First-principles data

According to r2SCAN on HSE06 geometries, a Li–Ca defect pair (Liᵢ–Ca_Hf) in monoclinic HfO₂ (charge 0, spin 1/2, about C1 symmetry, nucleus: Hf with 7 O at 2.05 to 2.20 Å, 3.52 Å from the atom with the most spin) (remark: this charge is never the stable one; the isotropic part lacks core polarization) has a Hf-177 isotropic HFCC of -9.86 MHz and a dipolar ¹⁷⁷Hf hyperfine coupling constant T (A∥ = a_iso + 2T) of 0.39 MHz.
According to rev-vdW-DF2, an ordered monolayer of the carboxylic acid C7H5F9O2 (R-COOH → RCOO* + H*, R = 1H,1H,2H,2H-perfluorohexyl, H* on a surface anion) on bare rutile SnO₂(110) (molecular coverage 2.33 nm⁻², 1 per periodic cell) (remark: this kind of calculation missed its lab check; sensitive to the slab's thickness; such tilts were far too large) has an off-normal tilt of the molecular chains of 62 °.
At the r2SCAN ΔSCF on r2SCAN+rVV10 geometries level, a surface Si atom (bonded to 4 Ni and Si, and to Cl of the adsorbate; level with the adsorbate-free surface's top heavy atom) beside intact adsorbed GaCl3 on clean NiSi(010) (Pnma setting, b the shortest axis) (at a coverage of 0.89/nm²) (remark: its lab check passed, but had no case like this; the thin slab distorts; the surface is metastable, as it has a lower form; partly dissociated, with a bond stretched by over 18%; at best metastable, as a reacted form is lower) shows a binding energy of the Si 2p3/2 photoemission line (zero at the Fermi level, calibrated using one measured line) of 99.94 eV, a binding energy offset of the silicon 2p3/2 photoemission peak from the substrate's own peak of 0.37 eV, an initial-state term of ΔE_B(Si 2p3/2) relative to the substrate line of 0.31 eV and a ΔBE_final(Si 2p3/2) vs. substrate peak of 0.06 eV.
At the DD-RSH-CAM level, Li on Al's site in GaAlSb2 in P-4m2 (an ordered alloy) (remark: spin-orbit coupling matters here, and is left out; may be too deep) shows an ε(2-/1-) − E_v of 0.47 eV and an E_c − ε(2-/1-) of 0.69 eV.
At the rev-vdW-DF2 level, subsurface interstitial O under the Si/Ti-terminated TiSi(210) surface (axes b < c < a, 1.0 O atoms/nm², most stable site 2.15 to 4.3 Å deep) shows an O vibrational frequency (lowest of three modes, frozen lattice) of 312 1/cm, a wavenumber ν̃ of the second highest of three localised oxygen vibrations in a static lattice of 334 1/cm and a largest of the three oxygen vibration frequencies in the rigid-lattice approximation of 544 1/cm.
According to HISS, interstitial H in zinc-blende CdTe in F-43m (net spin 1 μB at charge 0 and 0 μB at charge -1) (remark: one charge is never the lowest (negative U); such values missed their lab check) has an optical ionization energy (vertical) for electron detrapping from charge -1 of 1.71 eV and a vertical emission energy for radiative hole capture at charge state -1 of 0.14 eV.
At the DD-PBE0 level, F_i defect in amorphous In-Ga oxide, cation ratio In:Ga = 1:2 (site where it relaxes to a fluoride ion in the -1 charge state, d(F–Ga) = 1.98 Å, d(F–In) = 2.17, 2.29 Å, E_F = E_C, μ_F = ½E(F₂)) (remark: a learned potential made the glass; not checked against measurements; one site in one model; includes a lasting rearrangement of the glass) shows a ΔE_f (charge -1) of -3.49 eV.
At the transition-state theory on r2SCAN+rVV10 with PBEsol's prefactor level, an isolated Co adatom on Ta(110) whose top layer contains Ti at a fraction of 1/4 (remark: not checked against measurements; functionals disagree on its spin; the slab's magnetism may be an artefact; the added element's arrangement is assumed; the prefactor is assumed, and may be tenfold off) shows a surface exchange rate per path for the adatom at 25 °C of 1.1e-12 s⁻¹, a surface exchange rate per path for the adatom at 100 °C of 8.2e-08 s⁻¹, a surface exchange rate per path for the adatom at 250 °C of 0.029 s⁻¹ and a surface exchange rate per path for the adatom at 400 °C of 34 s⁻¹.
At the DD-r2SCAN level, a vacancy–As defect pair (VSi–AsSi) in 4H-CSi (hk configuration on the Si sublattice, M = 1 μB (q = -2) and 0 μB (q = -3), metastable geometry in the -2 charge state) (remark: such values missed their lab check) shows a Franck–Condon relaxation energy in charge state -2 after a vertical transition from charge state -3 of 0.40 eV, a Huang-Rhys parameter for charge state -2, from the relaxed geometry of charge state -3 of 5.3, an energy of the effective phonon mode at charge -2, 1D configuration coordinate for the -2/-3 transition of 68 meV, a Franck–Condon relaxation energy in charge state -3 after a vertical transition from charge state -2 of 0.43 eV, a Huang-Rhys parameter for charge state -3, from the relaxed geometry of charge state -2 of 5.4 and an energy of the effective phonon mode at charge -3, 1D configuration coordinate for the -2/-3 transition of 73 meV.
According to r2SCAN, Zr grain boundary diffusion along the Σ9 (221)[11̄0] symmetric tilt boundary in fcc Cu (remark: this method missed its lab check) has an activation enthalpy of diffusion in the [11̄0] direction, including any defect formation enthalpy of 0.92 eV.
According to ωB97M-V/SMD//B3LYP-D4, Si–Ge bond cleavage in Si(GeH₃)(OH)₂-GeH₃ (SiGe cluster model) by HF with HCl in aqueous solution (extra explicit H2O: 3, etchant: 1 mol/L, preassociated, mechanism: associative) (remark: this method missed its lab check; the change with temperature is unreliable; ωB97M-V's barriers for Ge and SiGe are far above those from measured etch rates) has a base-10 logarithm of the per-bond Eyring rate in s⁻¹ at 80 °C and a pre-associated etchant concentration of 1 mol L⁻¹ of 0.9.
According to PBEsol on r2SCAN geometries, the recoil ejection of SiH3 from the surface of Si(110), with one H on each top Si atom, then modified (added H: 6.4 per nm²) (kick along the outward normal to the group SiH3 as a whole, which has 1 Si-Si bond to the surface and whose Si lies 1.36 Å below the highest atom, 1.25 nm² cell at 0 K) (remark: the same calculation in r2SCAN missed its lab check on differences between elements' cohesive energies) has an unrelaxed removal energy of neutral SiH₃ (all atoms fixed) of 3.30 eV.
At the harmonic transition-state theory on optB88-vdW//rev-vdW-DF2 level, SiH₃I* dissociation into SiH₂I* + H* on ScSi(010) (Sc/Si termination, c < a < b setting) (remark: the same calculation in rev-vdW-DF2 missed its lab check on barriers; a pose with a barely broken bond is lower; the path may rise further; the barrier may be far too high, as the path may not begin at the reactant's lowest pose; it probably has a faster way to split; only an estimate, as no saddle converged) shows a lg(k_fwd/s⁻¹) at 200 °C of 0.4, a lg(k_fwd/s⁻¹) at 300 °C of 2.6 and a lg(k_fwd/s⁻¹) at 400 °C of 4.2.
According to PBE0-D3(BJ)/SMD//B3LYP-D4, the breaking of the silicon–oxygen bond of Si(OSiH₃)₂(OH)-OH, a cluster mimicking SiO₂, by the F⁻ anion with the NH₄⁺ cation in water (3 additional explicit water molecules, 1 M preassociated etchant, alternative associative pathway, not the lowest path found) (remark: this method missed its lab check) has a free energy of activation ΔG_act (25 °C, max. rise from reactants or any prior minimum) of 70.4 kJ mol⁻¹.
At the ωB97M-V/SMD//B3LYP-D4 level, the second transition state of the wet acid etch step breaking the Si-N bond of the silicon nitride cluster SiF₃-N(SiH₃)₂ with H₃O⁺ in water (6 further explicit waters, etchant at 1 mol/L, associative path; at this point: H transfer) shows a Wiberg bond index (WBI) for the Si-N bond to the departing group of 0.76, an intrinsic atomic orbital partial charge on the central silicon atom of 1.95 e and a partial charge on the leaving nitrogen from intrinsic atomic orbital analysis of -1.32 e.
At the RPBE-D3(0) on r2SCAN+rVV10 geometries level, one N atom on free-standing monolayer h-BN with a four-atom hole (one N and its three neighbours) (where it lands) (remark: bonds of the sheet break open) shows a total magnetic moment μ_tot (spin contribution) of 1 μ_B.